When monoclinic GaPdZnO4 [C2/m] (calculated at 600 K) is calculated with r2SCAN meta-GGA, the a-axis lattice thermal conductivity of a single 100 nm grain is 3.6 W/(m K), the lattice contribution to the thermal conductivity along b within one grain of size 100 nm is 3.0 W/(m K) and the lattice thermal conductivity κL of an individual 100 nm crystallite along the c axis is 3.3 W/(m K).
We ran r²SCAN+rVV10 on monoclinic Al2Cu2Te3Se [C2] (calculated at 300 K) and found that its a-axis lattice thermal conductivity of a single 100 nm grain is 3.5 W/(m K), its lattice contribution to the thermal conductivity along b within one grain of size 100 nm is 3.6 W/(m K) and its lattice thermal conductivity κL of an individual 100 nm crystallite along the c axis is 3.7 W/(m K).